DFT results

| Crystal | System | Theory | Remark | Alloy formation energy referenced to the corresponding ZnAl2P2I2 and ZnGa2P2I2 sheets [meV per atom] |
|---|---|---|---|---|
| ZnAlGaP2I2 | atomically thin sheet | HSEsol | doubtful: it includes the strain energy of another functional's geometry | -2.144 |